Simulation summary

At the PBEsol level, BaPbSn2O6 (P4/mmm) shows a calculated band gap of 0.59 eV. According to PBEsol, thortveitite (scandium pyrosilicate) (+1% equibiaxial strain in (001)) (remark: doubtful: the differences between the cells may be largely numerical noise or rounding) has a hole mass (harmonic mean over directions) of 3.008 m_e.